Simulation summary

- CaB2C6 in Fmm2: r2SCAN meta-GGA magnetic moment per atom 0.00 μB per atom
- CeZr2GeO8 in I-42m: r2SCAN+rVV10 magnetic moment per atom 0.00 μB per atom
- NaLiTe in Pnma: r2SCAN meta-GGA magnetic moment per atom 0.00 μB per atom
- Cs2SnTe2Se in C2/m: r2SCAN+rVV10 magnetic moment per atom 0.00 μB per atom
- CoNi8 in I4/mmm: r2SCAN meta-GGA magnetic moment per atom 0.87 μB per atom
- K2Mg3SiP4 in C222: r2SCAN meta-GGA magnetic moment per atom 0.00 μB per atom
- Ti3Ni13 in P-6m2: r2SCAN meta-GGA magnetic moment per atom 0.20 μB per atom
- BaSr2(PO4)2 in R-3m: HSE06 hybrid DFT magnetic moment per atom 0.00 μB per atom
- Ta4SiB in P4/mcc: r2SCAN meta-GGA magnetic moment per atom 0.00 μB per atom
- BiInTe2 in R-3m: r2SCAN+rVV10 magnetic moment per atom 0.00 μB per atom
- Ca3MgSe4 in Pm-3m: r2SCAN+rVV10 magnetic moment per atom 0.00 μB per atom
- Zr3Ta2C5 in C2/m: r2SCAN meta-GGA magnetic moment per atom 0.00 μB per atom